Calculated properties

NaSrMgBiTe (P4/nmm) by vdW-DF3-opt2 -> V/N 31.7 Å^3/atom
LaYMgO4 (P4/nmm) by DFT (r2SCAN) -> V/N 15.9 Å^3/atom
Nb2MoO6 (P21/m) by hybrid DFT (HSE06) -> V/N 11.1 Å^3/atom
PdGa2Se4 (C2/m) by r2SCAN+rVV10 -> V/N 22.8 Å^3/atom
Tm5ZrMnCo9Si2 (P3m1) by DFT (r2SCAN) -> V/N 14.8 Å^3/atom
Np2Pt2Bi (P4/mbm) by DFT (r2SCAN) -> V/N 23.8 Å^3/atom
Al2ZrO5 (P-1) by DFT (r2SCAN) -> V/N 11.7 Å^3/atom
Ba2NiAs2 (Ccce) by DFT (r2SCAN) -> V/N 28.4 Å^3/atom
Cu3Nb2N3S (Pca21) by r2SCAN+rVV10 -> V/N 12.8 Å^3/atom
LuSc3O6 (I212121) by DFT (r2SCAN) -> V/N 12.4 Å^3/atom
Sr2MoO4 (Cmce) by r2SCAN+U -> V/N 14.5 Å^3/atom
CuPd2F6 (P-1) by DFT (r2SCAN) -> V/N 13.2 Å^3/atom
La5Ru2Bi (I4/mcm) by DFT (r2SCAN) -> V/N 30.3 Å^3/atom
Ti2WO7 (P-1) by r2SCAN+rVV10 -> V/N 10.8 Å^3/atom
AlHfVO6 (Cm) by DFT (r2SCAN) -> V/N 10.8 Å^3/atom
TaIrSe4 (Pmn21) by r2SCAN+rVV10 -> V/N 21.9 Å^3/atom
CoRhZrTe6 (Cm) by r2SCAN+rVV10 -> V/N 26.2 Å^3/atom
CaMg2Be6Al3N9 (P63) by DFT (r2SCAN) -> V/N 8.8 Å^3/atom
Bi2NbO5 (P2/c) by r2SCAN+rVV10 -> V/N 14.8 Å^3/atom
Ni3O4 (Cmmm) by DFT (r2SCAN) -> V/N 9.8 Å^3/atom
LaAuRuO4 (Pbcm) by DFT (r2SCAN) -> V/N 14.6 Å^3/atom
Ag5TiS4 (P-1) by r2SCAN+rVV10 -> V/N 18.4 Å^3/atom
MnTiIrO6 (P21/c) by r2SCAN+U -> V/N 10.1 Å^3/atom
SnPo (Fm-3m) by r2SCAN+rVV10 -> V/N 33.7 Å^3/atom